Computed values

Q: What does PBE give for CuZnNi2 in Fm-3m?
A: The mean Fermi speed is 6.028 10⁵ m/s.

Task: estimate the RPBE result for HgTe in P3m1.
Answer: calculated gap between the highest occupied and lowest unoccupied levels 0.000 eV

Q: What does PBE give for ordered NiGe0.5Si0.5 in P21/m?
A: The E_form is -0.40 eV/atom.

Q: What does HSE06 give for a (11-20)-oriented CuPt-type Ga0.5In0.5As surface (d_slab = 4.2 Å)?
A: The IP is 5.60 eV.